First-principles data

a-Al$_2$O$_3$/a-InGaZnO$_4$ stack, Ga atom (bonded to 4 O at 1.77 to 1.94 Å; 2.7 Å from the defect's centre; 0.5 Å into the amorphous InGaZnO4 from the interface) at an O vacancy (charge +2; 0.2 Å into the amorphous InGaZnO4 from the interface) in a stack by PBEsol ΔSCF on HSE06 geometries (remark: atoms' shifts narrowly missed their lab check; one small model of the interface; includes a wider rearrangement of the stack) -> Ga 2p chemical shift due to final-state effects, relative to the same atom in the defect-free system 0.01 eV